DFT results

crystal  space group  functional  result
monoclinic GaPt₃Pd₂  C2/m, no. 12  DFT (r2SCAN)  mean Bader effective charge Q_B of Pd 0.01 e; mean Bader effective charge Q_B of Pt -0.29 e; mean Bader effective charge Q_B of Ga 0.87 e
triclinic C₄H₉N₄Sb  P1̄, no. 2  r2SCAN+rVV10  mean Bader effective charge Q_B of Sb 1.66 e; mean Bader effective charge Q_B of C 0.09 e; mean Bader effective charge Q_B of N -0.53 e; mean Bader effective charge Q_B of H 0.01 e
orthorhombic AuEr  Cmcm, no. 63  DFT (r2SCAN)  mean Bader effective charge Q_B of Er 1.65 e; mean Bader effective charge Q_B of Au -1.65 e
triclinic TaBiO₄  -  DFT (r2SCAN)  mean Bader effective charge Q_B of Bi 2.03 e; mean Bader effective charge Q_B of Ta 3.03 e; mean Bader effective charge Q_B of O -1.27 e
orthorhombic RhSc₂Y  Cmcm, no. 63  DFT (r2SCAN)  mean Bader effective charge Q_B of Y 1.13 e; mean Bader effective charge Q_B of Sc 0.90 e; mean Bader effective charge Q_B of Rh -2.93 e
monoclinic TaRbO₃  -  DFT (r2SCAN)  mean Bader effective charge Q_B of Rb 0.87 e; mean Bader effective charge Q_B of Ta 2.99 e; mean Bader effective charge Q_B of O -1.29 e
monoclinic KTe₂O₆  C2/m, no. 12  DFT (r2SCAN)  mean Bader effective charge Q_B of K 0.91 e; mean Bader effective charge Q_B of Te 3.22 e; mean Bader effective charge Q_B of O -1.23 e
trigonal OsFeRbO₆  P312, no. 149  r2SCAN+U  mean Bader effective charge Q_B of Rb 0.92 e; mean Bader effective charge Q_B of Fe 1.94 e; mean Bader effective charge Q_B of Os 2.94 e; mean Bader effective charge Q_B of O -0.97 e